First-principles data

1. α-cristobalite SiO2(101) with 4.9 single Si-OH groups per nm², reaction O-La(C5H5)2* + O3 → O-La(C5H5)(C5H5O3)* (oxidant's insertion; following O-H* + LaCp3 → O-La(C5H5)2* + CpH; the grafted La is bonded to two O and two OH of the surface), 1.63 nm² cell: transition-state theory on HSE06-D3(BJ)//r²SCAN+rVV10 (remark: not checked against measurements; one determinant describes ozone poorly; other bonds change too) decadic logarithm of the rate per available site in 1/s, from the gas phase over the barrier, at 1 Torr and 100 °C -0.4, decadic logarithm of the rate per available site in 1/s, from the gas phase over the barrier, at 1 Torr and 200 °C 0.0, decadic logarithm of the rate per available site in 1/s, from the gas phase over the barrier, at 1 Torr and 300 °C 0.2, decadic logarithm of the rate per available site in 1/s, from the gas phase over the barrier, at 1 Torr and 400 °C 0.4